Calculated properties

- Co7Cu (C2/m), +0.5% uniaxial strain along [001]: PBEsol longest distance from Cu to its first shell of neighbours 2.497 Å, mean transverse strain -0.177 %
- orthorhombic CoCu (Pmm2): PBEsol longest distance from Cu to its first shell of neighbours 2.558 Å
- Ru2CuAl (Pmn21): PBEsol longest distance from Cu to its first shell of neighbours 2.691 Å
- orthorhombic TiCu (Amm2), uniaxial strain ∥ [100]: -2%: r2SCAN longest distance from Cu to its first shell of neighbours 2.873 Å, mean transverse strain 0.682 %
- orthorhombic Cu3Al5 (Pmm2), uniaxial strain ∥ [001]: -1.5%: PBE longest distance from Cu to its first shell of neighbours 2.884 Å, mean transverse strain 0.674 %
- orthorhombic RuCuAl2 (Cmme), uniaxial strain ∥ [100]: -1.2%: r2SCAN longest distance from Cu to its first shell of neighbours 2.885 Å, mean transverse strain 0.258 %
- monoclinic Ag2Cu3InSn2 (Pm), under biaxial strain of -2% in the (100) plane: r2SCAN longest distance from Cu to its first shell of neighbours 2.967 Å, strain normal to the (100) plane 2.727 %
- monoclinic In2CuSn (C2/m), at a pressure of 1.5 GPa: PBEsol longest distance from Cu to its first shell of neighbours 2.691 Å, change in volume -2.335 %